Computed values

transition-state theory on optB88-vdW//r2SCAN+rVV10 (no better than guessing on published processes) predicts that the initial uptake of bis(tert-butylimido)bis(dimethylamido)molybdenum after the inhibitor bis(dimethylamino)dimethylsilane (100 Pa; a full layer wherever it stays) on bare TiN(100) versus amorphous SiO2 with 4.1 OH per nm² (precursor at 10 Pa) (remark: r2SCAN+rVV10 missed its lab check on sticking probabilities; first steps on ideal surfaces, not a film's selectivity; one patch of a glass that a learned potential made; the limits are for a further step that takes 1 s or no time; the slab has a lower form; this approach missed its lab check on selectivity; uptake on SiO2 is rough; uptake on TiN(100) may be too low) has a lower limit of the base-10 logarithm of the rate of uptake on TiN(100) relative to that on SiO2 at 150 °C of -9.0, a lower limit of the base-10 logarithm of the rate of uptake on TiN(100) relative to that on SiO2 at 250 °C of -9.4, a log10(r_TiN(100)/r_SiO2) upper bound (150 °C) of -5.2 and a log10(r_TiN(100)/r_SiO2) upper bound (250 °C) of -4.1.